crystal, space group, theory, 400–700 nm absorption cross section per volume of a sphere in water in the small-particle limit [μm²/μm³], 700–1350 nm absorption cross section per volume of a sphere in water in the small-particle limit [μm²/μm³]
W2AlB, P63/mmc, DFT (r2SCAN), 12, 6.9